DFT results

Crystal & Case & Method & H restoring force (t = 1.81 fs) [eV/Å] & H restoring force (t = 4.56 fs) [eV/Å] & H restoring force (t = 10.46 fs) [eV/Å] & H restoring force (t = 17.38 fs) [eV/Å] & H restoring force (t = 26.19 fs) [eV/Å] \\
\hline
rearranged form of α-cristobalite SiO2(101) with NH2 & recoil ejection of H from the surface, single trajectory, topmost H bonded to 1 surface N atom and given 5.469 eV of kinetic energy along the outward normal, 1.63 nm² supercell, T = 0 K & r2SCAN molecular dynamics & 5.59 & 2.56 & 0.34 & 0.07 & 0.02 \\